At the GFN1-xTB (tight binding) level, Mo4S7Se (P3m1) (at 4 GPa) (remark: doubtful: it relaxed to a cell whose proportions differ from the given one's by over 8%) shows a calculated band-gap energy of 0.70 eV.
At the HSE06@PBE level, RbLiSr2Cl6 (P4/mmm) (at 3 GPa) shows a calculated band-gap energy of 5.31 eV.
At the PBE+D3 level, Na4SiO4 (P-1) (-3% uniaxial strain along [010], other dimensions held) shows a calculated band-gap energy of 3.30 eV.
According to vdW-DF2, Hg6S2Se3Te (P3m1) (+2% biaxial strain in the (0001) plane, other dimensions held) has a calculated band-gap energy of 0.00 eV.